Calculated properties

Crystal  Symmetry  Functional  Formation energy [eV per atom]
Pd11Ag24As  Cm  r2SCAN  -0.07
KCu$_2$NbS$_4$  Ama2, no. 40  r2SCAN  -1.00
BaPbSnTeSe$_2$  Pmn2$_1$, no. 31  r2SCAN+rVV10  -1.09
chalcopyrite silver aluminium selenide  I-42d, no. 122  r2SCAN+rVV10  -0.71